First-principles data

The Br$_{\mathrm{S}}$ defect (next to 5 Ag) in Ba$_2$LaAg$_5$S$_6$ (barium lanthanum silver sulfide) [C2/m] (1 of 12 replaced) was studied in HSE, where its calculated largest E$_g$ near the Fermi energy equals 1.778 eV and its calculated HOMO-LUMO energy gap ΔE$_{HL}$ equals 0.000 eV. Within GGA-PBEsol, the (010) surface of CaBiO3 [P21/c] (6.0 Å film) is found to have an electron affinity χ of 4.45 eV. a BaAsF(001) slab [Cmcm] (8.7 Å thick) was studied in GGA-PBEsol, where its calculated electronic band gap equals 0.00 eV. Within vdW-DF2, the I$_{\mathrm{Se}}$ defect (next to 3 Sn) in a sheet of Sn$_3$TeSe$_8$ (1 of 24 replaced) is found to have a calculated largest E$_g$ near the Fermi energy of 0.335 eV and a calculated HOMO-LUMO energy gap ΔE$_{HL}$ of 0.000 eV. The (010) facet of Au$_2$Cu$_{13}$ intermetallic [P-1] (10.8 Å thick) was studied in AM05, where its work function Φ equals 4.45 eV. Within HSE, the (010) surface of Li3BrI2 [Imm2] (13.1 Å film) is found to have a valence band maximum below the vacuum level of 7.39 eV. Within GGA-PBEsol, the Cd$_{\mathrm{Ag}}$ defect (next to 8 Ag and 4 Au) in Au$_2$Ag$_3$ intermetallic [I4/mmm] (1 of 15 replaced) is found to have a DOS within ~0.4 eV of E$_F$ of 0.248 states/eV per atom. A sheet of Ga$_4$S$_3$Te$_3$ [Cm] (thickness 1 layer) was studied in HSE06+D3(BJ) (remark: doubtful: it includes the strain energy of another functional's geometry), where its formation energy from the elements equals -0.39 eV per atom. The Se$_{\mathrm{As}}$ defect in Li$_2$ThAs$_2$ (lithium thorium arsenide) [P-3m1] (1 of 18 replaced) was studied in r²SCAN, where its a-axis lattice constant equals 4.292 Å, its cell length c equals 6.998 Å, its average distance from the dopant site to its 7 nearest neighbors equals 2.865 Å and its change in cell volume per atom equals -0.296 %. Within GGA-PBEsol, the (110) facet of TiNiCuAl intermetallic [F-43m] (10.4 Å thick) is found to have a specific surface energy of 2.09 J m-2. Within GGA-PBEsol, the (101) facet of Ta$_5$Ga$_3$ intermetallic [I4/mcm] (11.3 Å thick) is found to have a DOS within ~0.2 eV of E$_F$ of 0.844 states/eV per atom. Within BEEF-vdW, RhCo$_6$Pd intermetallic [Amm2] is found to have a magnetization M of 1.40 μB per atom. Within sX-LDA, Al$_2$Si$_2$P$_3$Br$_3$ [P31m] is found to have an effective mass of electrons of 1.24 m₀. Within GGA-PBEsol, Pt$_7$Sn$_3$ intermetallic [C2/m] is found to have a compression modulus of 192 GPa. The (11-20) facet of kotulskite (PdTe) (8.3 Å thick) was studied in GGA-PBEsol, where its DOS within ~0.2 eV of E$_F$ equals 0.501 states/eV per atom. The neutral v$_{\mathrm{Si}}$ defect in V$_6$WSi (vanadium tungsten silicide) [Pm-3] (32-atom supercell, referenced to the pure elements) was studied in MACE-MPA-0 (machine-learned potential), where its formation energy equals 4.73 eV.